Sr$_{2}$HfTiO$_{6}$ [I4/m, #87]
functional: DFT-PBE
theoretical density: 6.329 g/cm³
mean NN distance: 2.123 Å
lattice parameter a: 5.670 Å
lattice parameter c: 8.121 Å
smallest separation between any titanium atom and another atom: 1.982 Å

GeSc2Se4 [I-4m2]
functional: DFT-PBE
theoretical density: 4.783 g/cm³
mean NN distance: 2.688 Å
lattice parameter a: 5.508 Å
lattice parameter c: 10.95 Å
mean distance between the scandium site and the 6 closest atoms: 2.729 Å

Ca$_{5}$As$_{3}$H [P6$_{3}$/mcm, #193]
functional: DFT-PBEsol
theoretical density: 3.551 g/cm³
mean NN distance: 2.812 Å
lattice parameter a: 8.391 Å
lattice parameter c: 6.537 Å
average distance from the Ca site to the atoms in its nearest-neighbour shell: 3.148 Å

zinc aluminate spinel, -2.4% uniaxial strain along [001]
functional: DFT-PBE
theoretical density: 4.487 g/cm³
mean NN distance: 1.919 Å
minimum distance from Zn to its nearest neighbors: 1.970 Å
maximum first-shell bond length around zinc: 1.970 Å
average strain perpendicular to the loading direction: 0.859 %
experimental value: unstrained ZnAl2O4 (gahnite, Fd-3m): density = 4.62 g/cm³ (298 K)

V$_{3}$Al$_{2}$N [P4$_{1}$32, #213], +2% biaxial strain in the (001) plane
functional: DFT (r2SCAN)
theoretical density: 4.984 g/cm³
mean NN distance: 2.199 Å
minimum distance from Al to its nearest neighbors: 2.462 Å
maximum first-shell bond length around aluminum: 2.872 Å
(001) out-of-plane strain: -1.293 %

SrPbTi$_{2}$O$_{6}$ [Pmm2, #25]
functional: DFT-PBEsol
theoretical density: 6.646 g/cm³
mean NN distance: 2.027 Å
lattice parameter a: 3.895 Å
length of lattice vector b: 7.802 Å
lattice parameter c: 4.000 Å
mean distance between the strontium site and the 12 closest atoms: 2.761 Å

ordered MoS0.5Se0.5Te [P-6m2, no. 187], 14% unlike-species pairs, P-6m2 ordering
functional: r2SCAN+rVV10
theoretical density: 6.920 g/cm³
mean NN distance: 2.592 Å
lattice parameter a: 3.384 Å
lattice parameter c: 27.01 Å

lithium phosphide [P6/mmm, #191]
functional: DFT-PBEsol
theoretical density: 1.107 g/cm³
mean NN distance: 2.441 Å
lattice parameter a: 4.351 Å
lattice parameter c: 4.738 Å
mean distance between the phosphorus site and the 8 closest atoms: 2.476 Å
experimental value: Li3P (Na3As type, P63/mmc): density = 1.43 g/cm³ (298 K)

Zr$_{2}$PbSi$_{3}$ [C2/m, #12]
functional: DFT-PBE
theoretical density: 6.916 g/cm³
mean NN distance: 2.618 Å
lattice parameter a: 15.22 Å
length of lattice vector b: 3.849 Å
lattice parameter c: 7.773 Å
conventional unit-cell parameter β: 90.88 deg

Ba2ZrSnO6 [P4/mmm]
functional: DFT-PBEsol
theoretical density: 6.682 g/cm³
mean NN distance: 2.243 Å
lattice parameter a: 4.175 Å
lattice parameter c: 8.279 Å
mean distance between the tin site and the 6 closest atoms: 2.075 Å

CsTaS3 [P63mc]
functional: DFT (r2SCAN)
theoretical density: 4.734 g/cm³
mean NN distance: 2.593 Å
lattice parameter a: 7.416 Å
lattice parameter c: 6.040 Å
mean distance between the sulfur site and the 2 closest atoms: 2.491 Å

HfWO$_{5}$ [Pmn2$_{1}$, #31]
functional: DFT-PBEsol
theoretical density: 7.430 g/cm³
mean NN distance: 1.893 Å
lattice parameter a: 3.834 Å
length of lattice vector b: 3.903 Å
lattice parameter c: 13.21 Å
mean distance between the hafnium site and the 5 closest atoms: 2.029 Å